1. gold tantalum selenide (Au₃TaSe₄) [P4̄3m]: HSE06 computed E_g 1.3 eV
2. Cr₃GeB₄ [P6̄m2]: r2SCAN net magnetic moment μ 0.0 Bohr magnetons per atom
3. Rb₃Sc(PO₄)₂ [P3̄m1]: r2SCAN (remark: without LO-TO splitting) ω_max(Γ) 1139 cm⁻¹
4. CuNb₂HS₄ [Pmma], gap: HSE06, wavelength: 589, thickness: 30: r2SCAN with independent particles and HSE06's gap, where absorption reaches 1 per μm (remark: by direct transitions alone, 0.37 eV above the indirect gap) photon energy at which the absorption coefficient reaches 1 μm⁻¹ 1.83 eV
5. cesium magnesium aluminum telluride (CsMg₆Al₅Te₁₄) [P1]: r2SCAN, static, by perturbation theory static powder SHG coefficient 14.89 pm/V, static second-harmonic d coefficient for like polarizations in the most favorable direction 22.69 pm/V
6. cadmium iridium oxide (CdIr₃O₈) [Cmmm], (3 1 0) slab: r2SCAN work function φ 6.2 eV
7. strontium magnesium arsenide (SrMg₂As₂) [P3̄m1]: HSE06 HSE06 hole complexity factor 1.8, smallest principal hole effective mass (HSE06) 0.58 m₀, m_h* in the heaviest direction (HSE06) 0.59 m₀, smallest HSE06-calculated vertical energy distance from the hole band to the next band near the VB edge 0.00 eV, assured hole Fermi surface complexity factor (HSE06) 1.8, assured hole DOS mass m_dh calculated with the HSE06 hybrid functional 0.85 m₀
8. lithium scandium gallium nitride (Li₆ScGaN₄) [I2₁3]: r2SCAN net magnetic moment μ 0.0 Bohr magnetons per atom
9. Na-Ca-Bi compound Na₄CaBi₂ [I4̄2d]: HSE06+D3 formation energy per atom -0.5 eV atom⁻¹
10. lithium calcium nitride (LiCaN₄) [P4/mmm]: r2SCAN V/N 12 Å^3/atom
11. platinum gallium oxide (PtGa₂O₅) [C2/m]: HSE06 computed E_g 3.5 eV
12. Ti5ON4 [R-3m]: isotropic Eliashberg theory in PBEsol isotropic Migdal–Eliashberg critical temperature 20.3 K
13. hcp Zr(112̄1) surface: r2SCAN+D4 work function φ 3.3 eV; vs experimental value: Zr (P63/mmc): work function 3.9 eV (thermionic emission)
14. OsAs4 [P21/c]: r2SCAN+rVV10 mass per unit volume 8.70 g/cm^3, formation energy ΔE_cp relative to the most competing phases 80 meV/atom, energy of cohesion 4.26 eV atom⁻¹
15. SiB4CP4 [R3m], (0001) surface: r2SCAN (remark: may be polar) specific surface energy 2.9 J/m^2
16. scandium niobium nitride (Sc₄NbN₅) [I4/m]: r2SCAN, from the optical spectrum Drude plasma energy ħω_p 4.82 eV